Relaxed structures from a DFT study of interstitial B at the C core of the Frank partial of vacancy type in SiC (P63mc)

They can include metastable forms and reference structures, such as a clean host or a free molecule. Learned potentials proposed many of the starting structures, and made any amorphous part.

The defect in the dipole's cell (BC360Si360, charge +3), relaxed in r2SCAN:
721
Lattice="15.9459 -19.0004 0.0069 16.0182 19.0004 0.1043 0 0 12.3107" pbc="T T T"
Si 17.697 -13.531 0.041
C 17.714 -11.618 0.046
Si 15.938 -10.963 0.029
C 15.941 -9.072 0.033
Si 15.994 -5.932 0.046
Si 12.576 -3.361 0.041
Si 3.54 0.34 0.04
C 3.567 2.276 0.04
Si 21.259 -10.849 0.068
C 21.256 -8.97 0.063
Si 19.474 -8.417 0.055
Si 24.801 -8.027 0.068
C 19.488 -6.533 0.062
Si 21.241 -5.855 0.07
C 16.047 -4.062 0.065
C 21.261 -3.99 0.083
Si 17.807 -3.436 0.082
C 17.883 -1.563 0.113
C 12.702 -1.526 0.082
Si 10.992 -0.902 0.068
Si 16.144 -0.937 0.102
Si 21.356 -0.911 0.131
C 10.939 0.894 0.082
C 16.114 0.929 0.126
Si 14.376 1.546 0.11
C 8.949 2.918 0.118
Si 5.349 3.021 0.083
C 14.279 3.406 0.102
C 19.484 3.42 0.127
Si 10.722 3.769 0.099
Si 21.24 3.986 0.131
Si 16.023 4.057 0.109
C 5.355 4.949 0.073
C 10.679 5.619 0.089
Si 7.104 5.787 0.083
C 21.268 5.843 0.1
C 16.001 5.93 0.098
Si 12.455 6.385 0.091
Si 17.764 6.57 0.1
C 7.124 7.683 0.072
C 12.467 8.262 0.082
C 17.765 8.462 0.086
Si 10.661 8.696 0.078
Si 15.991 9.081 0.084
C 10.666 10.578 0.066
Si 19.534 1.553 0.182
C 7.359 -1.084 0.339
C 21.275 0.915 0.275
Si 9.112 1.094 0.288
C 8.058 -3.532 1.412
C 25.272 0.457 1.355
C 16.767 -16.739 1.545
C 13.228 -14.043 1.531
C 9.729 -11.12 1.523
Si 13.286 -10.835 1.547
C 7.95 -8.421 1.501
Si 11.527 -8.182 1.531
C 11.545 -6.302 1.53
C 6.173 -5.723 1.499
Si 8.011 -5.376 1.474
Si 9.862 -3.088 1.542
C 2.632 -2.896 1.501
Si 4.453 -2.311 1.508
Si 24.217 -1.089 1.538
Si 0.761 0.337 1.517
Si 27.194 0.53 1.505
C 18.603 -14.171 1.584
Si 15.023 -13.484 1.553
Si 20.377 -13.451 1.606
C 15.041 -11.57 1.564
C 20.392 -11.542 1.606
Si 18.598 -10.969 1.589
C 18.6 -9.077 1.589
C 13.275 -8.946 1.55
C 23.928 -8.729 1.608
Si 16.832 -8.45 1.577
Si 22.121 -8.286 1.604
C 16.854 -6.564 1.584
C 22.124 -6.422 1.608
Si 13.36 -5.853 1.559
Si 18.617 -5.93 1.6
Si 23.869 -5.702 1.602
C 18.657 -4.058 1.617
C 13.422 -4 1.579
C 23.851 -3.88 1.597
Si 15.202 -3.425 1.603
Si 20.403 -3.4 1.627
Si 25.5 -2.975 1.597
C 29.114 -2.926 1.587
C 15.288 -1.558 1.632
C 10.025 -1.224 1.648
Si 13.562 -0.932 1.625
C 4.43 -0.332 1.586
C 30.883 -0.3 1.594
C 13.53 0.914 1.637
Si 11.783 1.49 1.642
C 6.294 2.403 1.621
C 27.361 2.514 1.589
Si 2.634 2.911 1.569
Si 29.182 3.026 1.616
C 11.654 3.308 1.635
C 16.886 3.438 1.65
Si 23.869 3.791 1.58
Si 13.397 3.987 1.638
C 8.014 5.252 1.634
C 23.927 5.633 1.594
C 13.36 5.839 1.631
C 18.632 5.929 1.642
Si 25.749 5.986 1.614
Si 9.772 6.117 1.629
Si 15.119 6.538 1.634
Si 20.408 6.5 1.637
C 9.796 7.996 1.619
Si 7.981 8.397 1.611
C 15.12 8.425 1.624
C 20.413 8.381 1.623
Si 23.992 8.693 1.611
Si 13.329 8.949 1.62
Si 18.652 9.07 1.626
C 13.321 10.851 1.609
C 18.642 10.969 1.618
Si 11.515 11.31 1.604
Si 22.2 11.372 1.614
Si 16.86 11.633 1.612
C 11.5 13.232 1.595
C 16.846 13.559 1.605
Si 13.226 14.098 1.593
Si 18.641 14.168 1.607
Si 14.976 16.761 1.591
C 20.497 -1.541 1.662
Si 18.737 -0.935 1.656
C 7.508 -0.809 1.746
C 18.693 0.928 1.707
Si 16.953 1.564 1.668
Si 8.009 3.363 1.658
C 22.084 3.355 1.675
Si 18.633 4.055 1.66
C 8.867 -0.112 1.822
Si 22.161 1.514 1.852
Si 6.097 0.494 2.046
Si 7.242 -2.619 2.831
Si 24.486 1.267 2.837
Si 8.865 -7.914 3.045
C 8.871 -6.034 3.022
Si 5.332 -4.97 3.035
C 5.382 -2.991 3.017
C 14.033 -16.69 3.052
Si 15.859 -16.086 3.081
C 15.905 -14.164 3.095
Si 17.697 -13.533 3.118
Si 12.377 -13.308 3.069
C 17.714 -11.619 3.124
C 12.384 -11.399 3.082
Si 15.939 -10.964 3.107
Si 21.257 -10.851 3.147
Si 10.639 -10.598 3.065
C 15.942 -9.072 3.11
C 21.255 -8.971 3.141
C 10.614 -8.714 3.066
Si 14.187 -8.378 3.094
Si 19.474 -8.417 3.132
Si 24.801 -8.028 3.146
C 14.213 -6.501 3.099
C 19.488 -6.533 3.139
C 24.805 -6.156 3.141
Si 15.995 -5.933 3.122
Si 21.241 -5.855 3.147
Si 10.693 -5.626 3.066
Si 26.522 -5.261 3.14
C 16.048 -4.062 3.14
C 10.751 -3.758 3.079
Si 12.586 -3.367 3.119
Si 22.995 -3.312 3.134
C 26.493 -3.313 3.135
Si 28.169 -2.318 3.12
C 23.161 -1.417 3.106
C 1.666 -0.315 3.066
C 28.064 -0.269 3.071
Si 3.462 0.321 3.109
Si 29.957 0.361 3.126
C 3.556 2.269 3.115
C 24.689 3.084 3.102
Si 26.54 3.315 3.133
C 5.351 4.949 3.144
Si 23.068 6.314 3.142
C 23.073 8.184 3.149
C 10.666 10.577 3.144
Si 14.179 11.56 3.146
C 14.152 13.501 3.136
C 19.542 13.508 3.144
Si 15.934 14.191 3.141
C 15.904 16.121 3.135
Si 17.72 16.755 3.147
C 21.261 -3.99 3.16
Si 17.808 -3.436 3.158
C 17.884 -1.563 3.186
C 12.733 -1.537 3.172
Si 11.04 -0.905 3.178
Si 16.146 -0.938 3.174
Si 21.356 -0.912 3.208
C 11.039 0.891 3.214
C 16.114 0.928 3.196
Si 14.376 1.546 3.18
C 8.961 2.856 3.192
Si 5.341 3.034 3.156
C 14.28 3.405 3.177
C 19.484 3.42 3.203
Si 10.724 3.75 3.179
Si 21.24 3.986 3.209
Si 16.024 4.056 3.185
C 26.595 5.233 3.153
C 10.678 5.606 3.168
Si 7.103 5.789 3.164
C 21.268 5.843 3.178
C 16.001 5.929 3.176
Si 12.454 6.381 3.169
Si 17.764 6.57 3.178
C 7.122 7.684 3.153
C 12.466 8.259 3.16
C 17.765 8.462 3.167
Si 10.661 8.695 3.156
Si 21.318 8.937 3.161
Si 15.99 9.081 3.162
C 21.305 10.827 3.156
C 15.976 10.985 3.153
Si 19.543 11.579 3.153
Si 9.234 1.005 3.305
Si 19.535 1.553 3.257
C 21.276 0.915 3.351
C 8.057 -3.392 4.429
C 25.271 0.457 4.433
Si 8.006 -5.293 4.523
Si 6.122 0.457 4.46
C 16.767 -16.74 4.626
C 13.227 -14.043 4.609
Si 15.023 -13.484 4.631
C 15.041 -11.57 4.641
C 9.728 -11.12 4.601
Si 13.286 -10.835 4.624
C 13.277 -8.946 4.628
C 7.947 -8.422 4.581
Si 11.529 -8.18 4.608
C 11.549 -6.301 4.606
Si 13.364 -5.855 4.637
C 6.187 -5.69 4.573
Si 9.874 -3.082 4.612
C 2.642 -2.89 4.572
Si 4.468 -2.286 4.573
Si 24.216 -1.089 4.616
C 4.397 -0.327 4.647
Si 0.762 0.337 4.607
Si 27.194 0.53 4.583
C 18.603 -14.173 4.662
Si 20.378 -13.461 4.689
C 20.392 -11.548 4.683
Si 18.598 -10.971 4.666
C 18.6 -9.078 4.667
C 23.928 -8.728 4.685
Si 16.832 -8.451 4.654
Si 22.121 -8.286 4.681
C 16.854 -6.564 4.662
C 22.124 -6.421 4.685
Si 18.617 -5.93 4.678
Si 23.869 -5.702 4.679
C 18.657 -4.058 4.694
C 13.43 -4.005 4.657
C 23.85 -3.88 4.675
Si 15.209 -3.427 4.681
Si 20.403 -3.401 4.704
Si 25.5 -2.975 4.675
C 29.114 -2.925 4.666
C 15.308 -1.561 4.712
C 20.499 -1.541 4.739
C 10.023 -1.24 4.73
Si 13.591 -0.93 4.706
Si 18.739 -0.936 4.732
C 30.884 -0.3 4.678
C 13.573 0.916 4.727
Si 11.841 1.5 4.731
Si 16.956 1.563 4.742
C 6.286 2.414 4.702
C 27.361 2.514 4.667
Si 2.635 2.908 4.652
Si 29.181 3.026 4.694
Si 8.012 3.337 4.717
C 11.669 3.313 4.716
C 16.887 3.437 4.726
Si 23.868 3.791 4.658
Si 13.407 3.992 4.716
Si 18.634 4.055 4.737
C 8.017 5.236 4.704
C 23.927 5.634 4.672
C 13.364 5.841 4.709
C 18.633 5.929 4.719
Si 25.748 5.987 4.692
Si 9.771 6.112 4.704
Si 15.122 6.54 4.712
Si 20.408 6.501 4.715
C 9.795 7.993 4.695
Si 7.981 8.398 4.689
C 15.12 8.426 4.703
C 20.413 8.382 4.702
Si 23.99 8.694 4.691
Si 13.329 8.949 4.698
Si 18.654 9.076 4.702
C 13.321 10.851 4.687
C 18.646 10.978 4.694
Si 11.514 11.31 4.682
Si 22.209 11.391 4.689
Si 16.863 11.637 4.689
C 11.5 13.232 4.673
C 16.852 13.562 4.68
Si 13.226 14.099 4.672
Si 18.651 14.179 4.682
Si 14.976 16.761 4.672
C 8.805 -0.231 4.834
C 18.695 0.927 4.781
C 22.084 3.355 4.753
Si 22.159 1.514 4.93
C 7.461 -0.714 5.121
Si 7.232 -2.544 5.896
Si 24.485 1.267 5.916
C 14.033 -16.689 6.131
Si 12.377 -13.307 6.146
Si 10.637 -10.593 6.142
C 10.611 -8.706 6.141
Si 8.861 -7.893 6.113
C 8.865 -5.999 6.08
Si 10.695 -5.623 6.138
Si 5.337 -4.948 6.11
C 5.386 -2.972 6.09
C 28.063 -0.268 6.15
Si 15.858 -16.085 6.16
C 15.904 -14.164 6.172
Si 17.696 -13.533 6.195
C 17.713 -11.619 6.201
C 12.383 -11.397 6.159
Si 15.938 -10.964 6.185
Si 21.258 -10.849 6.22
C 15.942 -9.072 6.188
C 21.255 -8.97 6.217
Si 14.187 -8.378 6.172
Si 19.474 -8.417 6.209
Si 24.801 -8.027 6.223
C 14.214 -6.502 6.179
C 19.488 -6.533 6.217
C 24.804 -6.156 6.218
Si 15.996 -5.934 6.201
Si 21.24 -5.855 6.225
Si 26.521 -5.26 6.218
C 16.05 -4.063 6.219
C 21.26 -3.99 6.238
C 10.76 -3.759 6.151
Si 12.594 -3.368 6.193
Si 17.81 -3.437 6.236
Si 22.994 -3.312 6.212
C 26.492 -3.313 6.213
Si 28.169 -2.318 6.199
C 12.749 -1.538 6.24
C 23.16 -1.417 6.184
Si 11.061 -0.904 6.241
C 1.704 -0.307 6.152
Si 3.533 0.341 6.193
Si 29.955 0.362 6.205
C 3.565 2.273 6.196
Si 5.356 2.995 6.232
C 24.69 3.084 6.179
Si 26.54 3.316 6.211
C 5.356 4.934 6.223
C 26.595 5.234 6.231
C 10.679 5.608 6.243
Si 7.1 5.786 6.233
Si 23.067 6.315 6.221
Si 12.456 6.382 6.246
C 7.122 7.683 6.225
C 23.072 8.186 6.228
C 12.466 8.26 6.238
C 17.766 8.465 6.243
Si 10.661 8.695 6.232
Si 21.32 8.944 6.236
Si 15.992 9.083 6.239
C 10.666 10.578 6.221
C 21.308 10.838 6.229
C 15.978 10.988 6.229
Si 14.18 11.561 6.223
Si 19.547 11.587 6.229
C 14.156 13.504 6.213
C 19.549 13.518 6.22
Si 15.94 14.195 6.217
C 15.914 16.126 6.212
Si 17.738 16.764 6.224
C 17.893 -1.565 6.266
Si 16.158 -0.939 6.254
Si 21.355 -0.912 6.286
C 11.051 0.893 6.269
C 16.134 0.927 6.278
Si 9.252 1.013 6.338
Si 14.404 1.549 6.261
Si 19.532 1.552 6.336
C 8.962 2.851 6.26
C 14.289 3.408 6.255
C 19.483 3.419 6.282
Si 10.733 3.754 6.251
Si 21.24 3.986 6.286
Si 16.03 4.059 6.263
C 21.268 5.843 6.256
C 16.005 5.931 6.253
Si 17.766 6.572 6.255
C 21.274 0.914 6.43
C 8.064 -3.393 7.495
C 25.271 0.457 7.511
C 6.187 -5.683 7.649
Si 8.006 -5.286 7.593
Si 4.488 -2.276 7.65
C 16.768 -16.738 7.703
C 18.603 -14.17 7.738
C 13.227 -14.042 7.686
Si 15.023 -13.483 7.709
C 15.041 -11.569 7.719
C 9.728 -11.117 7.678
Si 18.597 -10.968 7.743
Si 13.285 -10.834 7.702
C 18.599 -9.076 7.745
C 13.275 -8.945 7.706
C 7.95 -8.411 7.654
Si 16.832 -8.449 7.732
Si 11.527 -8.179 7.684
C 16.854 -6.563 7.741
C 11.545 -6.301 7.682
Si 13.362 -5.855 7.715
C 13.428 -4.005 7.735
Si 9.885 -3.088 7.68
C 2.656 -2.881 7.652
C 29.116 -2.924 7.743
Si 24.216 -1.089 7.694
C 4.462 -0.315 7.745
Si 0.769 0.339 7.678
Si 27.193 0.531 7.661
C 27.361 2.514 7.745
Si 2.635 2.912 7.724
Si 23.868 3.791 7.736
C 23.927 5.634 7.749
Si 13.228 14.1 7.748
Si 14.98 16.763 7.748
Si 20.376 -13.447 7.752
C 20.391 -11.539 7.755
C 23.928 -8.728 7.762
Si 22.12 -8.286 7.759
C 22.124 -6.421 7.763
Si 18.617 -5.93 7.757
Si 23.869 -5.702 7.757
C 18.657 -4.058 7.774
C 23.85 -3.88 7.753
Si 15.209 -3.427 7.759
Si 20.403 -3.4 7.783
Si 25.499 -2.975 7.753
C 15.314 -1.562 7.787
C 20.499 -1.541 7.819
C 10.06 -1.246 7.782
Si 13.599 -0.93 7.779
Si 18.739 -0.936 7.814
C 8.859 -0.263 7.814
C 30.888 -0.299 7.754
C 13.587 0.916 7.794
Si 11.861 1.508 7.789
Si 16.957 1.563 7.827
C 6.306 2.418 7.782
Si 29.181 3.027 7.772
C 11.675 3.319 7.787
Si 8.02 3.361 7.784
C 16.887 3.438 7.807
C 22.084 3.355 7.831
Si 13.412 3.995 7.792
Si 18.634 4.055 7.816
C 8.017 5.251 7.772
C 13.367 5.845 7.786
C 18.634 5.929 7.797
Si 25.748 5.989 7.769
Si 9.773 6.119 7.778
Si 15.124 6.542 7.789
Si 20.409 6.503 7.791
C 9.796 7.997 7.771
Si 7.981 8.399 7.763
C 15.121 8.428 7.779
C 20.414 8.384 7.777
Si 23.992 8.7 7.766
Si 13.33 8.951 7.774
Si 18.655 9.077 7.778
C 13.321 10.853 7.763
C 18.648 10.981 7.769
Si 11.515 11.311 7.759
Si 22.209 11.397 7.765
Si 16.865 11.64 7.766
C 11.501 13.233 7.75
C 16.857 13.567 7.757
Si 18.657 14.185 7.758
C 18.695 0.927 7.865
Si 22.159 1.514 8.008
C 7.554 -0.716 8.172
Si 6.146 0.503 8.185
Si 7.252 -2.589 8.971
Si 24.485 1.268 8.993
C 14.034 -16.688 9.208
Si 15.86 -16.084 9.237
Si 12.376 -13.306 9.224
C 12.382 -11.396 9.237
Si 10.637 -10.592 9.22
C 10.609 -8.703 9.22
Si 8.859 -7.892 9.191
C 8.858 -5.994 9.159
Si 10.692 -5.626 9.216
Si 5.338 -4.956 9.189
C 10.751 -3.768 9.229
C 5.399 -2.973 9.169
C 1.696 -0.308 9.228
C 28.065 -0.268 9.227
C 15.906 -14.163 9.25
Si 17.698 -13.531 9.273
C 17.715 -11.617 9.279
Si 15.939 -10.963 9.262
Si 21.257 -10.849 9.299
C 15.941 -9.071 9.266
C 21.255 -8.97 9.295
Si 14.186 -8.377 9.25
Si 19.474 -8.416 9.287
Si 24.801 -8.027 9.301
C 14.212 -6.5 9.258
C 19.488 -6.533 9.295
C 24.804 -6.156 9.296
Si 15.994 -5.932 9.279
Si 21.24 -5.855 9.303
Si 26.522 -5.26 9.295
C 16.047 -4.062 9.3
C 21.261 -3.99 9.316
Si 12.588 -3.366 9.271
Si 17.808 -3.436 9.316
Si 22.994 -3.312 9.29
C 26.493 -3.313 9.29
Si 28.17 -2.317 9.276
C 17.887 -1.563 9.347
C 12.755 -1.538 9.308
C 23.16 -1.417 9.262
Si 11.07 -0.901 9.308
Si 16.149 -0.938 9.337
Si 3.505 0.333 9.272
Si 29.959 0.363 9.282
C 11.082 0.899 9.31
Si 9.295 1.097 9.35
Si 14.385 1.547 9.347
C 3.566 2.28 9.272
C 8.98 2.911 9.315
Si 5.339 3.074 9.293
C 24.69 3.084 9.257
Si 26.54 3.316 9.288
C 14.282 3.407 9.337
Si 10.742 3.774 9.322
Si 16.025 4.058 9.343
C 5.348 4.974 9.29
C 26.595 5.234 9.308
C 10.685 5.622 9.319
Si 7.105 5.796 9.307
C 21.269 5.843 9.332
C 16.002 5.93 9.331
Si 23.068 6.315 9.296
Si 12.459 6.388 9.323
Si 17.765 6.571 9.332
C 7.123 7.688 9.303
C 23.072 8.186 9.302
C 12.468 8.264 9.315
C 17.765 8.463 9.317
Si 10.662 8.697 9.309
Si 21.319 8.942 9.311
Si 15.991 9.083 9.316
C 10.666 10.579 9.299
C 21.308 10.835 9.304
C 15.978 10.988 9.305
Si 14.18 11.562 9.3
Si 19.546 11.584 9.306
C 14.155 13.504 9.289
C 19.549 13.517 9.299
Si 15.939 14.196 9.293
C 15.916 16.126 9.289
Si 17.739 16.762 9.3
Si 21.356 -0.912 9.365
C 16.121 0.928 9.362
Si 19.534 1.553 9.416
C 19.484 3.42 9.36
Si 21.24 3.986 9.364
C 21.275 0.915 9.509
C 8.033 -3.372 10.615
C 25.271 0.457 10.588
Si 6.171 0.617 10.621
C 7.948 -8.419 10.73
C 6.177 -5.701 10.73
Si 7.996 -5.3 10.681
C 2.654 -2.884 10.729
Si 4.49 -2.297 10.733
B 8.867 -0.282 10.736
Si 27.193 0.531 10.738
C 16.77 -16.738 10.78
C 18.605 -14.169 10.817
C 13.227 -14.042 10.763
Si 15.023 -13.483 10.786
Si 20.379 -13.45 10.843
C 15.041 -11.569 10.797
C 20.393 -11.542 10.838
C 9.729 -11.118 10.755
Si 18.598 -10.968 10.822
Si 13.285 -10.834 10.78
C 18.6 -9.077 10.822
C 13.275 -8.945 10.783
C 23.928 -8.728 10.84
Si 16.832 -8.45 10.81
Si 22.12 -8.286 10.837
Si 11.527 -8.178 10.763
C 16.854 -6.563 10.818
C 22.124 -6.421 10.84
C 11.543 -6.299 10.763
Si 13.359 -5.852 10.794
Si 18.617 -5.93 10.834
Si 23.869 -5.702 10.835
C 13.421 -4 10.817
C 23.851 -3.88 10.83
Si 15.203 -3.425 10.839
Si 9.88 -3.105 10.765
Si 25.5 -2.975 10.83
C 29.117 -2.924 10.82
C 10.062 -1.29 10.81
Si 24.217 -1.089 10.772
C 4.476 -0.313 10.828
C 30.889 -0.299 10.831
Si 0.77 0.339 10.761
C 6.276 2.509 10.843
C 27.361 2.514 10.822
Si 2.638 2.913 10.807
Si 29.182 3.027 10.849
Si 23.869 3.791 10.813
C 23.927 5.634 10.826
Si 25.749 5.988 10.846
C 9.797 8 10.849
Si 7.982 8.399 10.843
Si 23.991 8.695 10.842
C 13.322 10.853 10.841
C 18.643 10.971 10.842
Si 11.515 11.311 10.837
Si 22.207 11.383 10.842
Si 16.863 11.636 10.843
C 11.501 13.232 10.828
C 16.852 13.564 10.833
Si 13.228 14.1 10.825
Si 18.65 14.176 10.836
Si 14.98 16.763 10.825
C 18.657 -4.058 10.852
Si 20.403 -3.4 10.861
C 15.296 -1.558 10.871
C 20.497 -1.541 10.896
Si 13.574 -0.929 10.863
Si 18.737 -0.935 10.892
C 13.545 0.917 10.885
C 18.693 0.928 10.942
Si 11.803 1.502 10.879
Si 16.953 1.563 10.906
C 11.656 3.318 10.871
Si 8.022 3.371 10.864
C 16.886 3.438 10.885
C 22.084 3.355 10.908
Si 13.401 3.991 10.873
Si 18.633 4.055 10.894
C 8.022 5.257 10.852
C 13.362 5.842 10.865
C 18.632 5.929 10.874
Si 9.775 6.123 10.857
Si 15.121 6.54 10.867
Si 20.408 6.501 10.868
C 15.121 8.427 10.857
C 20.413 8.381 10.853
Si 13.33 8.951 10.853
Si 18.653 9.071 10.853
Si 22.16 1.514 11.086
C 7.67 -0.103 11.661
Si 24.485 1.268 12.071
C 8.861 -6.019 12.235
Si 7.165 -2.868 12.204
C 14.033 -16.689 12.284
Si 15.859 -16.084 12.314
C 15.905 -14.163 12.327
Si 12.377 -13.307 12.301
C 12.383 -11.398 12.314
Si 10.638 -10.596 12.297
C 10.612 -8.71 12.297
Si 14.186 -8.377 12.327
Si 8.862 -7.907 12.266
C 14.212 -6.5 12.334
Si 10.687 -5.628 12.3
Si 5.29 -5.025 12.274
C 10.742 -3.763 12.32
C 5.311 -3.086 12.262
C 23.16 -1.417 12.34
C 1.708 -0.307 12.301
C 28.063 -0.268 12.303
C 24.69 3.084 12.334
C 24.805 -6.156 12.374
Si 26.522 -5.261 12.373
Si 22.995 -3.312 12.367
C 26.493 -3.314 12.368
Si 28.169 -2.318 12.353
Si 29.955 0.362 12.357
Si 26.541 3.316 12.366
C 26.595 5.233 12.385
Si 23.068 6.314 12.374
C 23.073 8.185 12.38
Si 21.318 8.936 12.39
C 21.302 10.826 12.382
C 15.977 10.986 12.383
Si 14.18 11.561 12.379
Si 19.53 11.563 12.385
C 14.154 13.503 12.367
C 19.514 13.478 12.378
Si 15.938 14.194 12.372
C 15.914 16.125 12.366
Si 17.736 16.764 12.377
